Simulation summary

HSE06 ΔSCF on r²SCAN geometries predicts that a Ga atom (neighbours O at 1.82, 1.85 and 1.85 Å; H at 1.67 Å; nearest metal Ga at 2.98 Å; 1.67 Å from the defect) at an O vacancy holding one H (charge +1; as H on metal; the missing O was bonded to 3 Ga; nearest metals Ga at 1.8 Å, Ga at 1.8 Å, Ga at 3.3 Å, Ga at 3.4 Å and Ga at 3.4 Å) in amorphous In-Ga-Zn-O (In:Ga:Zn = 1:3:2) (remark: not checked against measurements; a learned potential made the glass; without the cell's charged background, about 0.2 eV higher per unit of positive charge) has a Ga 2p core-level binding energy shift relative to the Ga average in the defect-free film of 0.67 eV.
DFT (r2SCAN) predicts that an ordered alloy with Co on 1 of 8 Ti sites in TiN (space group #225) (neutral Ti7CoN8 cell of symmetry Fm-3m) has a mean a-axis lattice parameter in terms of the host cell of 4.226 Å and a Co magnetic moment of 2.11 μ_B.